Calculated properties

| formula | system | method | remark | result |
|---|---|---|---|---|
| clean TiN(100) surface | reaction [C2H5S]* + Ru(tmm)(CO)3 → [C2H5S]Ru(tmm)(CO)2* + CO (Ru(tmm)(CO)3 = tricarbonyl(trimethylenemethane)ruthenium) at a full inhibitor layer of diethyl sulfide (bound by Et2S → C2H5S* + C2H5*; 2.2 per nm²), less one molecule per cell,, 1.78 nm² cell | rev-vdW-DF2//r2SCAN+rVV10 | not checked against measurements; a spectator ligand has slipped on or left its metal; an unconfirmed saddle; the top may be a constrained point on the way into the layer | TS energy relative to separated reactants 0.67 eV; activation barrier relative to the adsorbed state 1.56 eV |
| amorphous SiO2 with 4.1 OH per nm² | H2 adsorbed on a full inhibitor layer of CF3COOH (bound by CF3COOH + OH* → C2O2F3* + H2O; 3.4 per nm²), 1.45 nm² cell, gas at 10 Pa | transition-state theory on HSE06-D3(BJ)//r2SCAN+rVV10 | r2SCAN+rVV10 missed its lab check on layers' densities and losses; one patch of a glass that a learned potential made; the slab has a lower form | log10 θeq of the intact molecule at 250 °C, neglecting reactions -7.3 |
| bare Ru(0001) | reaction Ru(tmm)(CO)3 → Ru(tmm)(CO)2* + CO* (Ru(tmm)(CO)3 = tricarbonyl(trimethylenemethane)ruthenium) at a full inhibitor layer of octylphosphonic acid (bound by OctPO3H2 → PC8H18O3* + ½ H2; 5.7 per nm²), 1.57 nm² cell | rev-vdW-DF2//r2SCAN+rVV10 | not checked against measurements; a surface atom is drawn up, over an unknown barrier; an inhibitor lifts off the surface, over an unknown barrier; includes a rearrangement of the surface; other bonds change too; the top may be a constrained point on the way into the layer | TS energy relative to separated reactants 7.46 eV; shift of the transition-state energy by the inhibitor, inhibited less uninhibited surface, each at its best site 10.80 eV |
| a-HfO2 with an OH site density of 6.7 sites/nm² | trichloro(cyclopentadienyl)hafnium adsorbed on a full inhibitor layer of acetic acid (bound by AcOH + OH* → C2H3O2* + H2O; 6.7 per nm²), less one molecule per cell,, 1.19 nm² cell, gas at 10 Pa | transition-state theory on r2SCAN+rVV10 | not checked against measurements; one patch of a glass that a learned potential made; with estimated vibrations | log10 θeq of the intact molecule at 250 °C, neglecting reactions -3.3 |
| bare tungsten(110) | triisobutylaluminium adsorbed on a full inhibitor layer of aniline (bound by aniline → C6H6N* + ½ H2; 2.7 per nm²), 1.48 nm² cell | optB88-vdW//r2SCAN+rVV10 | not checked against measurements | ΔE_ads for the molecularly adsorbed state (negative = stable) -1.54 eV |